compound	system	theory	mean length of its Si-Si bonds to the surface (before the kick) [Å]	mean Si-H bond length within the group (before the kick) [Å]	total Bader charge of the group (before the kick) [e]
initially clean Si(100)-p(2×2) (asymmetric dimers) with 8.5 H/nm² added	recoil ejection of SiH2 from the surface, COM kick to SiH2 along the outward normal, 2 Si-Si bonds to slab, group's Si at depth 1.28 Å from topmost atom, A_cell = 1.18 nm², T = 0 K	r²SCAN	2.35	1.49	0.00